When Cd at the In position (next to 8 Ag and 4 In) in Ag5In3 (Cmmm) (1 out of 12) is calculated with r2SCAN+SOC, the N(E) within ~0.4 eV of E_F is 0.291 states/eV per atom.
We ran DFT (PBEsol) on the (010) surface of MgHg4SeTe4 (Imm2) (9.1 Å film) and found that its surface energy γ is 0.22 J/m2.
When a film with its surfaces parallel to the (100) planes of HfGeTe (roughly 10 angstroms thick) is calculated with vdW-DF3-opt2, the WF is 4.60 eV.
When the (0001) surface plane of Sc3Zr (P6_3/mmc) (slab thickness = 7.6 Å) is calculated with r2SCAN+D3(BJ)-ATM, the calculated electronic band gap is 0.00 eV.
We ran vdW-DF on Li at the Bi position in MgBi2O6 (P4_2/mnm) (1 out of 8) and found that its total spin magnetic moment of the cell is 4 μB and its largest local spin magnetic moment μ_spin is 0.656 μB.
We ran DFT (PBEsol) on the (001) surface plane of Ca2CdO3 (Immm) (slab thickness = 5.0 Å) and found that its calculated electronic band gap is 0.81 eV.
We ran r2SCAN meta-GGA on the (11-20) surface of PdAuSnBi (P3m1) (6.4 Å film) and found that its surface energy γ is 0.75 J/m2.
When Cl at the Se position (site 2 of 2) in Pb8S3Se4Te (P4/mmm) (1 out of 8) is calculated with DFT-LDA (remark: doubtful), the total spin magnetic moment of the cell is 0.000 μB and the largest local spin magnetic moment μ_spin is 0.000 μB.
When a neutral missing S atom (3-fold site) in Rh3S8 (R-3) (33-atom simulation cell) is calculated with r2SCAN meta-GGA, the average outward displacement of the defect's nearest neighbors is -0.015 Å and the maximum host-atom displacement is 0.205 Å.
When Pb at the Tl position in KTlI2 (R-3m) (1 out of 7) is calculated with HSEsol, the calculated largest E_g near the Fermi energy is 2.656 eV, the calculated HOMO-LUMO energy gap ΔE_HL is 0.719 eV, the total spin magnetic moment of the cell is 1 μB and the largest local spin magnetic moment μ_spin is 0.264 μB.
When a neutral missing Cd atom in CsLiCdO2 (C2/m) (30-atom cell, chemical potentials of the pure elements) is calculated with SevenNet-0 (machine-learned potential), the ΔE_f is 2.65 eV.
We ran DFT (PBEsol) on the (100) surface of RhAg2Zn5 (I4/mmm) (9.8 Å film) and found that its WF is 4.49 eV.
We ran r2SCAN meta-GGA on the (010) surface plane of Na4TlI5 (Immm) (slab thickness = 13.2 Å) and found that its ionization energy is 5.81 eV.
When As at the Se position (site 2 of 3) in WMoSe3Te (P-6m2) (1 out of 18) is calculated with r2SCAN meta-GGA, the calculated largest E_g near the Fermi energy is 0.299 eV and the calculated HOMO-LUMO energy gap ΔE_HL is 0.000 eV.
We ran HSE06 hybrid DFT on the (110) surface plane of ordered Nb2W0.5Mo2.5 (P4/mmm) (slab thickness = 6.8 Å) and found that its N(E) within ~0.2 eV of E_F is 0.921 states/eV per atom.
We ran PBEsol+D3(BJ) on H6InGaN2F6 (Cm) (remark: doubtful) and found that its directionally averaged hole effective mass (harmonic mean) is 4.436 m_0.